When the activated complex in the gas-phase abstraction reaction of Pt(CH$_{3}$)$_{2}$(CO)$_{2}$ with atomic oxygen that yields Pt(CH$_{2}$)(CH$_{3}$)(CO)$_{2}$ and OH (along the triplet reaction path) is calculated with ωB97X-D3(BJ), the C-H distance (breaking bond) is 1.26 Å, the C-H Mayer bond order (breaking bond) is 0.61, the O-H distance (forming bond) is 1.27 Å and the O-H Mayer bond order (forming bond) is 0.43.
We ran rev-vdW-DF2 on gaseous Al2(C7H17N2O)2(Me)4 in the saturated vapor over solid Al2(C7H17N2O)2(Me)4 (C7H17N2O has SMILES CN(C)CC([O-])CN(C)C) (molecular crystal, space group P$\bar{1}$, 1 formula unit per primitive cell, hypothetical, built from the In analogue's crystal structure with In swapped out, one ordered configuration of a disordered crystal) (remark: this method missed its lab check on differences between like compounds; melting and decomposition are ignored; this method overstates metal-organics' vapor pressures, on average over tenfold; this functional's sublimation energies depend on the pseudopotentials) and found that its mole fraction (at the temperature where the vapor pressure is 1 Torr) is 0.86.
We ran B3LYP-D4/C-PCM on the intermediate in the aqueous cleavage of the Ge-Ge bond of Ge(GeH3)3-GeH3 (a cluster model of germanium) by F⁻ with NH4⁺ (3 further explicit waters, etchant at 1 mol/L, its parts already together, direct path with no adduct; at this point: with the bond broken and a new group on the center) and found that its Ge-Ge distance (bond to the leaving group) is 3.724 Å, its Ge-F distance (new bond) is 1.925 Å and its angle between the new bond and the bond to the leaving group is 175 degrees.
When substitutional vanadium on the magnesium site in normal spinel magnesium aluminium oxide is calculated with r²SCAN, the distance from the V atom to its nearest neighbour, O (charge +2) is 1.81 Å, the displacement of the V atom from the lattice site (charge +2) is 0.01 Å, the distance from the V atom to its nearest neighbour, O (charge +1) is 1.91 Å, the displacement of the V atom from the lattice site (charge +1) is 0.00 Å, the distance from the V atom to its nearest neighbour, O (charge 0) is 2.00 Å and the displacement of the V atom from the lattice site (charge 0) is 0.06 Å.